triclinic Nb5Mo5Si6 (P1), neutral vacant Si site (Va_Si) (site 4 of 5), supercell size: 32 atoms; DFT-r2SCAN; electronic DOS in a window of about ±0.4 eV centered on the Fermi energy 0.574 states/eV per atom
tetragonal CaCu8As4 (I4/m), neutral vacant Cu site (Va_Cu) (11-fold site), supercell size: 26 atoms; DFT-HSE06; electronic DOS in a window of about ±0.4 eV centered on the Fermi energy 0.258 states/eV per atom